r²SCAN gives Pd2AuSn6 (space group Immm) a ΔEf of -0.23 eV atom⁻¹.

r²SCANh predicts that rhombohedral TaLaRa₂O₆ (space group No. 146) has a ΔEf of -3.18 eV atom⁻¹.

PBE predicts that orthorhombic ReO₃ (space group No. 62) has a ΔEf of -1.24 eV atom⁻¹. Experimentally, ReO3 (Pm-3m) has a formation enthalpy of -605 kJ/mol (298 K).

r²SCAN+rVV10 gives rhombohedral InAsF₆ (space group No. 148) a ΔEf of -2.29 eV atom⁻¹.

r²SCAN+U+rVV10 predicts that rhombohedral TcVBr₆ (space group No. 148) has a ΔEf of -0.75 eV atom⁻¹.

r²SCAN+U predicts that orthorhombic NiK₂F₅ (space group No. 65) has a ΔEf of -2.51 eV atom⁻¹.

r²SCAN+U+rVV10 gives orthorhombic FeMnBr₄ (space group No. 18) a ΔEf of -1.00 eV atom⁻¹.

PBE gives Th2S3-type Ti2O3 (space group Pnma) a ΔEf of -2.83 eV atom⁻¹. In experiments on Ti2O3 (R-3c), the formation enthalpy is -1518 kJ/mol.